Simulation summary

1. alpha-quartz GeO2 (space group P3121), Mg on Ge's site, charge -1, spin 1/2, about C2 symmetry, nucleus: Ge with 4 O at 1.74 to 1.75 Å, 3.74 Å from the atom with the most spin, mean of 2 alike: DD-PBE0 on HSE06 geometries quadrupole coupling eQVzz/h of ⁷³Ge 10.3 MHz, net spin on the atom (in its Voronoi cell) 0.000 electrons